crystal; symmetry; case; theory; remark; electron effective mass [m_e]; observed
B2 CsBr; -; biaxial ε_∥ = -1.6%, (110) plane; GGA-PBEsol; -; 0.29; -
trigonal Mg5HgS4Te2; #156; -; LDA; -; 0.16; -
ZnS; P3m1; -1.6% biaxial strain in the (11-20) plane; GGA-PBEsol; -; 0.17; unstrained ZnS (phase not stated): electron mass 0.28 m_e (at Γ)
monoclinic CdScAlSe2Te2; #5; -; r²SCAN; -; 0.53; -
calcite-type AlBO3; #167; -; GGA-PBEsol; -; 0.93; -
orthorhombic BaLaCuS2Se; #63; -; r²SCAN; -; 0.71; -
wurtzite MgSe; #186; uniaxial strain ε = -1.5% along [11-20]; WC; -; 0.18; -
triclinic C20H10N4O2; #2; at 2 GPa; HSE06+D3(BJ); -; 1.53; -
Ba2SrI6; P-62m; -; r2SCAN+D3(BJ); -; 0.51; -
cubic MgZrIrIn; #216; -; optB86b-vdW; -; 1.04; -
tetragonal CaSb2O4; #139; same cell size and shape as CaIn2O4; SCAN; -; 0.34; -
monoclinic Lu2ScAlO6; #12; +3% uniaxial deformation along [010], cell otherwise fixed; N12; -; 0.60; -
trigonal CsZnCoH6; #149; at 3 GPa; r²SCAN; -; 0.85; -
orthorhombic SnSi2O6; #21; at 5 GPa; GGA-PBEsol; -; 0.63; -
tetragonal MgHg2ZnTe4; #115; -; MGGAC; -; 0.14; -
orthorhombic Sr2CaNP; #74; -; BLYP+D3; -; 0.22; -
tetragonal La2TiN2Se2; #139; -; MGGAC; doubtful; 0.33; -
orthorhombic BaCa3Se4; #74; -; r²SCAN; -; 0.43; -
tetragonal Rb2CaMgSb2; #115; -; r²SCAN; -; 0.19; -
tetragonal Ba2SeH2; #139; uniaxial strain ε = -0.8% along [100]; WC; -; 0.43; -
monoclinic C14H24Pb2; #12; -; LDA; doubtful; 1.31; -
tetragonal Ba4CuAuBi2; #123; -; LDA; doubtful: the gap is so narrow that the bands may be inverted; 0.12; -
monoclinic In2AlPAs2; #6; -; LDA; doubtful: the gap is so narrow that the bands may be inverted; 0.03; -
zinc-blende CdS; F-43m; +1% uniaxial strain along [110]; mTASK; -; 0.22; unstrained CdS (phase not stated): electron mass 0.21 m_e (averaged effective mass)